DFT results

According to r²SCAN, O on the B site in NiB (Cmcm) (x_O = 25%) has an average DOS within approximately ±0.4 eV of the Fermi level of 0.469 states/eV per atom. At the HSE06 level, Sc3Ge2 (R-3) shows an average DOS within approximately ±0.4 eV of the Fermi level of 0.457 states/eV per atom. According to HSE06, Te on the Se site (6-fold site) in Nb3Se4 (P63/m) (1 out of 24) has an average DOS within approximately ±0.4 eV of the Fermi level of 0.289 states/eV per atom. At the GAM level, a neutral Pd vacancy (site 5 of 5) in Pd12In3Sn (P4/mmm) (32-site supercell) shows an average DOS within approximately ±0.4 eV of the Fermi level of 0.633 states/eV per atom. At the HSE06 level, VSi2 (I4/mmm) shows an average DOS within approximately ±0.4 eV of the Fermi level of 0.319 states/eV per atom. According to HSE06, a neutral Ga-on-Sc antisite in MgScGa (P63/mmc) (36-site supercell) has an average DOS within approximately ±0.4 eV of the Fermi level of 0.298 states/eV per atom. At the r²SCAN level, AlGa (Amm2) shows an average DOS within approximately ±0.4 eV of the Fermi level of 0.347 states/eV per atom. At the PBEsol level, Pt5Ni6 (P1) shows an average DOS within approximately ±0.4 eV of the Fermi level of 1.480 states/eV per atom, a spin polarization ratio near the Fermi energy of -42.46 % and a largest single-site spin moment (m_max) of 0.752 Bohr magnetons. At the BEEF-vdW level, Cd on the Al site in 211 MAX phase Nb2AlC (1 out of 8) shows an average DOS within approximately ±0.4 eV of the Fermi level of 0.392 states/eV per atom. According to r²SCAN, Sn3SiGe4 (Amm2) has an average DOS within approximately ±0.4 eV of the Fermi level of 0.072 states/eV per atom. At the MS-B86bl level, Y2Ni2Sn (P2/m) shows an average DOS within approximately ±0.4 eV of the Fermi level of 0.672 states/eV per atom. According to rMS-RPBEl, Ca6PdSb2 (P-62m) has an average DOS within approximately ±0.4 eV of the Fermi level of 0.564 states/eV per atom. According to r²SCAN, a neutral Hf-on-Zr antisite in ordered Hf0.5Zr0.5Ir2Zn (P4/mmm) (32-site supercell) (remark: doubtful) has an average DOS within approximately ±0.4 eV of the Fermi level of 0.166 states/eV per atom. According to PBEsol, ScPd6PbGe (P-6) has an average DOS within approximately ±0.4 eV of the Fermi level of 0.344 states/eV per atom, a G_Hill of 39.86 GPa, a Hill Young's modulus E_H of 109.6 GPa, a highest zone-center phonon frequency of the computed cell of 251.8 1/cm, a mixing energy relative to ScPd6Ge2 and ScPd6Pb2 in the P-62m structure of 13.79 meV/atom and a ν_H of 0.374. At the PBEsol level, HfTaVSi6 (P2) shows an average DOS within approximately ±0.4 eV of the Fermi level of 0.293 states/eV per atom. According to r2SCAN+SOC, Al substituting for Nb (7-fold site) in Nb5Te4 (I4/m) (6.67% Al) (remark: doubtful: the cells may differ in a second way, such as a distortion that only some of them made, so their differences needn't come from the stated change) has an average DOS within approximately ±0.4 eV of the Fermi level of 0.504 states/eV per atom. According to PBEsol, Ag on the Cu site (site 1 of 2) in PtCu6Zn (P-6m2) (1 out of 18) has an average DOS within approximately ±0.4 eV of the Fermi level of 0.347 states/eV per atom. According to HSE06, a neutral Pt vacancy (site 4 of 4) in Ta2Pt9Ag (P4/mmm) (24-site supercell) has an average DOS within approximately ±0.4 eV of the Fermi level of 0.286 states/eV per atom. At the WC level, Au substituting for Ni (6-fold site) in HfNiAl (P-62m) (1 in 9) shows an average DOS within approximately ±0.4 eV of the Fermi level of 0.462 states/eV per atom. At the WC level, Sc4P3Te (P63/mmc) shows an average DOS within approximately ±0.4 eV of the Fermi level of 0.275 states/eV per atom. According to HSE03, Pb on the Mg site in Ba2SrMg (P4/mmm) (1 out of 8) has an average DOS within approximately ±0.4 eV of the Fermi level of 1.085 states/eV per atom. According to vdW-DF-cx, NbMoSi (Pnma) has an average DOS within approximately ±0.4 eV of the Fermi level of 0.684 states/eV per atom. According to PBEsol, Ba on the La site in La2Ni2Au (Cmmm) (x_Ba = 12.5%) has an average DOS within approximately ±0.4 eV of the Fermi level of 0.747 states/eV per atom. At the HSE06 level, BaIr2O6 (P-31m) shows an average DOS within approximately ±0.4 eV of the Fermi level of 0.145 states/eV per atom.